Compound	Space group	Theory	Volume [Å³/atom]
CaZr2Pt2	I4/mmm	MS1	22.9
IrLaGe	P4/nmm	PET-OMat-S (machine-learned potential)	22.4